{"compound": "AuScS2", "space_group": "R-3m", "method": "G0W0 from r²SCAN", "p-type Fermi surface complexity factor Nv*K* from G0W0": 1.0, "minimum directional hole effective mass (G₀W₀) [m_0]": 0.45, "mh* (G0W0, heaviest direction) [m_0]": 0.74, "assured Fermi surface complexity factor for holes from G0W0": 1.0, "assured hole density-of-states effective mass (G0W0) [m_0]": 0.59}